Al adatom on Li-terminated L12 Al3Li(100), top atoms shifted to the lowest form found in the cut's own cell by r²SCAN (remark: not checked against measurements; its lowest form is Al on Li's site plus Li adatom; this form of the face wouldn't be stable in equilibrium) -> effective formation energy E_f,eff at T = 300 °C, referenced to the stoichiometric bulk 0.23 eV
palladium silicide (P-62m, #189), V_{Pd} by r²SCAN (remark: this method missed its lab check on diffusion in compounds; the crystal distorts easily, so it may depend on the cell) -> effective defect formation energy in the stoichiometric compound at 300 °C 0.90 eV